Computed values

| Compound | System | Theory | Remark | Result |
|---|---|---|---|---|
| Cl-terminated m-HfO2(-111) (9.2 Cl nm⁻²) | ligand transfer Cl* + Si(CH3)3(NMe2) → NMe2* + SiCl(CH3)3, which hands NMe2 to a top Hf atom (originally bonded to 4 O and 3 Cl), cell area 1.31 nm² | HSE06-D3(BJ)//r²SCAN+rVV10 | r2SCAN+rVV10 missed its lab check on barriers; a far lower form of the product probably exists; a higher saddle may lie on the way; includes the strain of a crowded layer | reverse barrier (from the adsorbed products) 1.32 eV |
| pristine β-Ga2O3(010) | etch step *OH + *OH → *O + H2O(g) (H2O forming from OH and a neighbouring OH; once the site has reacted with 2 HCl), in-plane cell area of 1.37 nm² | r²SCAN+rVV10 | not checked against measurements; a higher saddle may lie on the way; the initial surface may have a lower form; the saddle covers only a later part of the step; the saddle covers only part of the step; the surface is metastable, as it has a lower form | reverse barrier (from the adsorbed products) 0.39 eV |
| a Ge dangling bond (backed by two Si and one Ge) near the interface of SiO2 on relaxed Si0.5Ge0.5(001) | 0.5 Å into the Si0.5Ge0.5 from interface 2, total charge +1, reaction: Ge-H + H in a bond of the channel → bare Ge + H2 | DFT-HSE06 | one path at one site in one model; this method missed its lab check | reverse barrier 0.70 eV |
| RuAl(110) with 4.0 Cl per nm² on its terrace | etch step *RuCl + *Cl → RuCl2(g) (the Ru is an adatom, and takes Cl from the terrace), cell area 1.00 nm² | r²SCAN+rVV10 | not checked against measurements; its electronic state is in doubt; r2SCAN+rVV10's magnetism here may be an artefact; the product is barely a minimum | reverse barrier (from the adsorbed products) 0.00 eV |
| Si(001) surface with a 2×1 surface unit cell and Cl termination | reaction SiH4(g) + Cl* → H* + SiH3Cl(g) (exchange with a surface group; the two bonds swap partners) at a surface Ge atom next to Ge, surface supercell of 2.36 nm² | rev-vdW-DF2//r²SCAN+rVV10 | not checked against measurements; a higher saddle may lie on the way; other bonds change too; the saddle covers only a later part of the step; the saddle covers only part of the step | reverse barrier (from the adsorbed products) 1.22 eV |
| α-quartz SiO2(0001) with 9.7 F per nm² | etch step (*O)SiF3 + ClF3(g) → *OClF2 + SiF4(g) (ClF3 breaking the last Si-O back bond; once the site has reacted with 1 HF), 1.44 nm² cell | RPBE//r²SCAN+rVV10 | r2SCAN+rVV10 missed its lab check on barriers; a higher saddle may lie on the way; a lower path may exist; the saddle covers only a later part of the step; the saddle covers only part of the step | reverse barrier (from the adsorbed products) 2.37 eV |
| O-site vacancy near the SiO2 (nitrided)/SiC (4H, polar faces) interface | 0.6 Å into the amorphous SiO2 from interface 2, the C face, (000-1), of 4H-SiC against nitrided SiO2, total charge 0, reaction: Si-C + H2O → Si-OH + H-C | DFT-r2SCAN | one path at one site in one model; an end point may not be fully relaxed; may include a change elsewhere in the stack; not checked against measurements | reverse barrier 1.99 eV |
| a Ge dangling bond (backed by two Ge and one O) near the interface of Al2O3 on Ge(001) | 0.3 Å into the Ge from interface 2, the lower (001) face of Ge against Al2O3, total charge 0, reaction: Ge-H → bare Ge + H on a nearby anion | DFT-r2SCAN | one path at one site in one model; the products have a lower arrangement; not checked against measurements | reverse barrier 0.38 eV; reaction energy (final less initial state) 0.07 eV |
| unsaturated Si bond on an Si atom bonded to one Ge, one O and one Si near the interface of HfO2/SiO2 on Si0.75Ge0.25(001) with the in-plane lattice constant of Si | 0.6 Å into the Si0.75Ge0.25 from interface 1, the upper (001) face of Si0.75Ge0.25 against SiO2, total charge 0, reaction: Si-H + H2S → Si-SH + H2 | DFT-r2SCAN | one path at one site in one model; an end point may not be fully relaxed; the products have a lower arrangement; not checked against measurements | reverse barrier 2.22 eV |
| unpassivated InP(110) surface | etch step *InCl2 + Cl2(g) → *InCl2-Cl + Cl (on 1 P), where Cl is shared with In (Cl2 splitting its Cl-Cl bond; once the site has reacted with 2 Cl2), cell area 1.47 nm² | ωB97M-V//r²SCAN+rVV10 | not checked against measurements; a barrierless path may exist; a higher saddle may lie on the way; a lower path may exist; the reference surface relaxed to a lower form; the saddle covers only a later part of the step; the saddle covers only part of the step | reverse barrier 0.22 eV |
| SiO2 on Si(001) | Si dangling bond (backed by three Si, a model of the Pb1 centre) near the interface, 0.6 Å into the Si from interface 2, total charge 0, reaction: Si-H + H2S → Si-SH + H2 | DFT-r2SCAN | one path at one site in one model; not checked against measurements | reverse barrier 1.87 eV |
| Si(100)-(2×1), with one Cl on each dimer atom | etch step (*Si)2(*SiCl)SiCl + Cl(g) → (*Si)2SiCl2 + *SiCl• (Cl• breaking the Si-Si dimer bond; biaxially strained by -2%), 1.14 nm² cell | rev-vdW-DF2//r²SCAN+rVV10 | r2SCAN+rVV10 missed its lab check on barriers; a barrierless path may exist; semilocal DFT tends to lower or remove radicals' barriers; the saddle may be that of another motion | reverse barrier (from an intermediate) 1.10 eV |
| β-Si3N4(0001) (NH2: 6.0 nm⁻², NH: 6.0 nm⁻²) | etch step (*N)2(*NH)Si(OH) + H2O(g) + NH3(g) → (*N)2Si(OH)2···*NH2 + NH3(g) (H2O adding across the Si-N back bond (to *NH), with NH3 as the proton's relay), in-plane cell area of 1.50 nm² | RPBE//r²SCAN+rVV10 | r2SCAN+rVV10 missed its lab check on barriers; a higher saddle may lie on the way; a lower path may exist; the saddle covers only a later part of the step; the saddle covers only part of the step | reverse barrier (from the adsorbed products) 1.22 eV |
| fluorinated ZnO(10-10) in the wurtzite structure, 11.9×10¹⁴ F/cm² | ligand transfer F* + Al(CH3)2(OCH3) → OCH3* + AlF(CH3)2, which hands OCH3 to a top Zn atom (originally bonded to 4 F and 1 O), cell area 1.34 nm² | HSE06-D3(BJ)//r²SCAN+rVV10 | r2SCAN+rVV10 missed its lab check on barriers; a higher saddle may lie on the way; a lower path may exist; other bonds change too; the surface is metastable, as it has a lower form | reverse barrier (from the adsorbed products) 1.60 eV; overall barrier (largest rise from any state to a later one, desorption included) 1.70 eV |
| anatase TiO2(001) surface hydroxylated with 4.7 singly coordinated (terminal) OH per nm² | reaction O-Ti(NEtMe)3* + H2O → O-Ti(NEtMe)2(OH)* + HNEtMe (co-reactant's ligand exchange; following O-H* + Ti(NEtMe)4 → O-Ti(NEtMe)3* + HNEtMe; the grafted Ti is bonded to one O of the surface), surface supercell of 1.28 nm² | RPBE//r²SCAN+rVV10 | r2SCAN+rVV10 missed its lab check on barriers; a barrierless path may exist; a higher saddle may lie on the way; the saddle covers only a later part of the step; the saddle covers only part of the step; the starting surface has a lower form | reverse barrier (from an intermediate) 0.26 eV |
| GaN(10-10) (clean surface) | etch step *GaBr + HBr(g) → *GaBr-Br + H (on 1 N), where Br is shared with Ga (HBr splitting its H-Br bond; once the site has reacted with 1 HBr), in-plane cell area of 0.99 nm² | rev-vdW-DF2//r²SCAN+rVV10 | not checked against measurements; a barrierless path may exist; the molecule first splits at other atoms; the product isn't quite the equation's; the saddle may be that of another motion | reverse barrier (from an intermediate) 2.29 eV |